Computed values

Q: What does r²SCAN give for orthorhombic HfNF in Fddd, no. 70?
A: The volume per atom is 12 Å³/atom.

Task: estimate the r²SCAN result for the Hᵢ defect in hexagonal HoPaAl₄ in P6/mmm, no. 191 (remark: 4f moments left out).
Answer: E_bind (single H interstitial) 0.13 eV, ΔV on adding one H atom 5.5 Å^3 and change in total magnetic moment of the cell on adding one H atom 0.86 Bohr magnetons

Q: What does r²SCAN give for orthorhombic potassium metavanadate in Pbcm, no. 57?
A: The formation energy from the elements is -2.5 eV per atom.
When it is measured, the formation enthalpy is -1170 kJ/mol (orthorhombic).

Q: What does r²SCAN give for orthorhombic AgNiF₄ in Cmmm, no. 65?
A: The formation energy from the elements is -1.8 eV per atom.

Task: estimate the r²SCAN result for tetragonal Mg₁₀Pd₉Au₂ in I4mm, no. 107.
Answer: ρ 7.89 g/cc, decomposition energy (negative if stable) 11 meV atom⁻¹, cohesion energy 3.58 eV per atom and total DOS at the Fermi energy 0.34 per eV per atom

Q: What does r²SCAN give for tetragonal CeNbSi in P4/nmm, no. 129?
A: The largest atomic magnetic moment is 1.08 Bohr magnetons, the magnetic polarization J is 0.27 T, the absolute spin polarisation at the Fermi level is 64 % and the energy gain of the FM state over the most stable alternative spin configuration is 7 meV per magnetic atom.

Q: What does r²SCAN give for monoclinic LiLa₂NbO₆ in P2₁/c, no. 14?
A: The formation energy from the elements is -3.3 eV per atom.

Q: What does r²SCAN give for Ca2Ni6In in I41/amd?
A: The ρ is 6.98 g/cc, the decomposition energy (negative if stable) is 31 meV atom⁻¹, the cohesion energy is 3.98 eV per atom and the total DOS at the Fermi energy is 0.58 per eV per atom.

Task: estimate the PET-MAD result for Sr3SnS in Pnma (temperature: 1200).
Answer: mean α_L (300–1200 K) from uMLIP molecular dynamics 15.8 ppm/K and difference between the highest and lowest axial thermal expansion coefficients over 300–1200 K from molecular dynamics with a universal machine-learning potential 11.7 ppm/K

Q: What does HSE06 give for beta-SnF2 in P212121?
A: The computed bandgap energy is 4.2 eV.

Task: estimate the PBEsol result for tetragonal ZrIr₂Si₂ in I4/mmm, no. 139.
Answer: computed bandgap energy 0.0 eV

Q: What does PBEsol against the same mixture give for orthorhombic YTi₆Rh₃ in Cmcm, no. 63 (compare: mixture)?
A: The E(compound) − E(competing-phase mixture) in PBEsol is 30 meV atom⁻¹.

Task: estimate the golden rule with model ε(q) on k·p from HSE with spin-orbit coupling, exact exchange interpolated by composition result for GaInAs₂ (ε = −2%).
Answer: log10 of the direct hole-hole-electron Auger recombination coefficient -27.69 cm⁶/s

Task: estimate the PBEsol result for rhombohedral ScAlF₆ in R3̄, no. 148.
Answer: ρ 2.80 g/cc

Q: What does PBEsol give for Si: silicon with 2 Pt and 2 H added, structure 61c3f9?
A: The net change in energy since the start is 0.18 eV.

Q: What does r²SCAN give for orthorhombic Na₂CdCl₄ in Pbam, no. 55?
A: The volume per atom is 24 Å³/atom.

Q: What does golden rule with model ε(q) on k·p from HSE with spin-orbit coupling, exact exchange interpolated by composition give for Ga₃InAs₄ (ε = +1.7%)?
A: The log₁₀ C_n (direct Auger) is -30.19 cm⁶/s and the log10 of the direct hole-hole-electron Auger recombination coefficient is -27.90 cm⁶/s.

Q: What does LDA give for orthorhombic SrCaZnF₆ in Cmc2₁, no. 36?
A: The magnetic moment is 0.0 μ_B/atom.

Q: What does HSE06 give for orthorhombic potassium thioantimonate in Cmc2₁, no. 36?
A: The computed bandgap energy is 3.4 eV.

Task: estimate the a learned potential, which relaxed it where DFT didn't result for tetragonal TiPtPb in P4mm, no. 99.
Answer: volume of the structure optimised with an ML potential alone 19.97 Å³/atom, formation energy after relaxation with a machine-learned potential only -0.511 eV per atom and ΔE_hull from MLFF-only structural relaxation 116 meV atom⁻¹

Q: What does r²SCAN+rVV10 give for rhombohedral Ti₆CCl₁₂ in R3̄, no. 148?
A: The formation energy from the elements is -1.9 eV per atom.

Task: estimate the PBE result for tetragonal SrAg₂Ge₂ in I4/mmm, no. 139.
Answer: magnetic moment 0.0 μ_B/atom

Task: estimate the PBEsol result for ThRu2SiP in I4mm.
Answer: volume per atom 16 Å³/atom

Q: What does r²SCAN give for a trigonal HgZr₂TiS₆(0001) slab in P3̄m1, no. 164 (alternative termination)?
A: The specific surface energy is 0.0 J m-2.